Simulation summary

monoclinic LiAg3Cl4 [C2/m] (+1.5% biaxial strain in the (001) plane) was studied in HSE06@PBE, where its theoretical smallest direct gap equals 2.876 eV.

CsRbCl2 [P4/mmm] (-1% biaxial strain in the (001) plane) was studied in DFT-PBE, where its energy relative to the unstrained cell equals 1.071 meV/atom and its mean in-plane stress, positive in tension equals -0.406 GPa.

Within DFT (LDA), Ge7Si [Pmm2] (+1.5% biaxial strain in the (100) plane) is found to have a volume of 22.0 Å³/atom.

Within DFT (LDA), trigonal TaZr5C4Si2 [P-3m1] (on the lattice of TaTi5C4Si2) is found to have a density of states within about 0.4 eV of the Fermi level of 0.258 states/eV per atom.